Crystal, Space group, Functional, Result
tetragonal MgZrIn6, No. 123, r²SCAN, unsigned quadrupole coupling constant (QCC) of Zr 1.46 MHz; frequency of the uppermost Zr NQR line 0.437 MHz
Mo2Ni9Zn, P4/mmm, r²SCAN, unsigned quadrupole coupling constant (QCC) of Zn 1.83 MHz; frequency of the uppermost Zn NQR line 0.548 MHz